Calculated properties

With r2SCAN, we obtain for Ag1 In1 Zn4 (#216) a perceptual lightness L* of 94, an a* coordinate in CIELAB color space of 0.00, a CIE 1976 b* coordinate of 1 and a C* value in CIELAB color space of 1.
With r2SCAN, we obtain for Ba1 Nd2 O7 Sc2 (#136) an electron mass m* in the basal (ab) plane of 0.56 m_e and an electron mass parallel to the c-axis of 16 m_e.
Calculations on CaMg6NiO8 (P4/mmm) with r2SCAN+U yield a convex hull distance ΔE_hull of 78 meV atom⁻¹ and a calculated density of 3.90 g/cm^3.
Calculations on K3 La3 O8 Zr1 (#166) with r2SCAN yield a convex hull distance ΔE_hull of 43 meV atom⁻¹, an E_coh per atom of 5.89 eV per atom and a calculated density of 4.46 g/cm^3.
With r2SCAN, we obtain for BaRh2As2 (C2/c) a ΔE_f of -0.90 eV per atom.
With r2SCAN, we obtain for Ga4 Pt1 Ru3 (#47) a ΔE_f of -0.45 eV per atom.
With r2SCAN, we obtain for Ga1 In8 Pd3 (#221) a Ga 4s orbital occupancy per atom of 1.1, a centroid of the occupied Ga 4s PDOS (E_F = 0) of -6.56 eV, a Ga 4p orbital occupancy per atom of 2.4 and a centroid of the occupied Ga 4p PDOS (E_F = 0) of -3.53 eV.
Calculations on Co2 Ir2 Ni1 (#2) with r2SCAN yield a mean Co Bader volume of 10.0 Å3, a mean Ni Bader volume of 10.4 Å3 and a mean Ir Bader volume of 15.5 Å3.
Calculations on Ir7 Sc3 Si4 (#12) with r2SCAN yield a plasma frequency ω_p of 2.58 eV, a r.m.s. Fermi speed of 3.44 ×10⁵ m/s, a figure of merit ρ_0λ of 28.3 ×10⁻¹⁶ Ω m², a lowest plasma frequency ω_p of 1.63 eV, a largest principal plasma frequency of 3.21 eV and a resistivity–mean free path product along the best axis of 19.8 ×10⁻¹⁶ Ω m².
Calculations on Gd1 H1 O4 Si1 (#14) with r2SCAN yield a m_h* (∥ c) of 1.4 m_e and a hole effective mass along the b axis of 2.2 m_e.
Calculations on C16H28N10O10Zn (P-1) with r2SCAN+rVV10 yield a main component V_zz of the EFG tensor at Zn of -3.67 ×10²¹ V/m², an EFG asymmetry (Zn) of 0.43, an unsigned quadrupole coupling constant (QCC) of Zn of 10.8 MHz and a highest ν_NQR(Zn) of 3.14 MHz.
Calculations on Mg3 Pd2 Sn3 (#63) with r2SCAN yield a perceptual lightness L* of 81, an a* coordinate in CIELAB color space of 2, a CIE 1976 b* coordinate of 0.00 and a C* value in CIELAB color space of 2.